formula  symmetry  system  method  remark  net spin moment [μB/atom]
Ca3CrN3  Cmcm  -  r2SCAN  -  0.14
Fe2Nb2O7  C2/m  (010) surface, 8.1 Å film  r2SCAN  -  0.73
IrCo2Ga (110)  F-43m  film thickness 4.1 Å  vdW-DF  -  0.96
Ti5MnIr6  P2/m  -  r2SCAN  not the ground state  0.33
Mn2Te3 (10-11)  P6_3/mcm  film thickness 6.1 Å  r2SCAN  -  1.37
VW3O8  Immm  -  HSE06  -  0.08
Sc3Mn2IrSn2Ge  Pm  -  N12  -  0.56
NiCu (10-10)  P6_3/mmc  film thickness 4.3 Å  PBEsol  -  0.21
Nd2Fe2O3Se2 (100)  I4/mmm  film thickness 3.9 Å  PBEsol+SOC  -  1.50
Pd2Ni  P-1  -  EV93  -  0.48
VIr2  I41/amd  (001) surface, 17.3 Å film  r2SCAN  -  0.17
Mn5Fe2 (001)  C2/c  film thickness 9.4 Å  PBEsol  doubtful  0.18
LaCoSnN  P4/nmm  -  PBEsol  -  0.09
CsCoF3 (11-20)  P6_3/mmc  film thickness 6.2 Å  r2SCAN+rVV10  -  0.60
BaMnRuP2 (100)  I-4m2  film thickness 3.9 Å  r2SCAN  -  0.74
BaCuCrTe3 (010)  P2_1/m  film thickness 8.4 Å  HSE06  -  0.50